First-principles data

ωB97X-D3(BJ) run on gaseous RuO2H2⁻, doublet, anion of: dihydridodioxoruthenium finished: Ru Hirshfeld charge = 0.31 e, per-atom O Hirshfeld charge = -0.52 e, per-atom H Hirshfeld charge = -0.14 e, spin population (Hirshfeld) of the ruthenium atom = 0.55, Hirshfeld spin population on each O atom = 0.24, Hirshfeld spin population on each H atom = -0.01
ωB97X-D3(BJ) run on gaseous Ru(C2Me2)(CO)3⁺, doublet, cation of: (2-butyne)tricarbonylruthenium finished: Ru Hirshfeld charge = 0.36 e, Hirshfeld charge on the 2-butyne ligand = 0.29 e, algebraically smallest Hirshfeld charge of an individual carbon monoxide ligand = 0.09 e, highest Hirshfeld charge on any carbonyl ligand = 0.13 e, spin population (Hirshfeld) of the ruthenium atom = 0.97, Hirshfeld spin population on the 2-butyne ligand = 0.02